| formula | space group | method | result |
|---|---|---|---|
| La2GaAlO6 | C2/m | r²SCAN | mean Bader charge (La) 2.15 e; mean Bader charge (Ga) 2.01 e; mean Bader charge (Al) 2.59 e; mean Bader charge (O) -1.48 e |
| triclinic Cl8CrKSn2 | P-1 | r2SCAN+U+rVV10 shifted to the HSE06 gap | refractive index at long wavelengths 1.99; electronic permittivity 3.94; refractive index at 589 nm 2.06; birefringence at long wavelengths 0.080; birefringence at 589 nm 0.097; Abbe number 17 |